{"formula": "Cu2ZnI4", "sg": "Fmm2, No. 42", "xc": "r2SCAN-L", "remark": "doubtful: it includes the strain energy of another functional's geometry", "formation energy [eV per atom]": -0.52}
{"formula": "Sn4S3Se", "sg": "Pmm2, No. 25", "xc": "PET-OMat-S (machine-learned potential)", "remark": "doubtful: it includes the strain energy of another functional's geometry", "formation energy [eV per atom]": -0.43}
{"formula": "MgLaYO4", "sg": "Aem2, No. 39", "xc": "GGA-PBEsol", "formation energy [eV per atom]": -3.28}
{"formula": "W2ReSSe5", "sg": "Cm", "xc": "r2SCAN+D3(BJ)", "formation energy [eV per atom]": -0.50}
{"formula": "Zr4CuNi", "sg": "I422, No. 97", "xc": "r²SCAN", "formation energy [eV per atom]": -0.21}
{"formula": "Mg2Cd2SSe2Te", "sg": "Amm2, No. 38", "xc": "r²SCAN", "formation energy [eV per atom]": -1.03}
{"formula": "Hf2TeOH2Br2", "sg": "Pm, No. 6", "xc": "r2SCAN+D3(BJ)", "formation energy [eV per atom]": -1.55}
{"formula": "C18Cl12", "sg": "C2/c", "xc": "r2SCAN+D3(BJ)", "formation energy [eV per atom]": -0.04}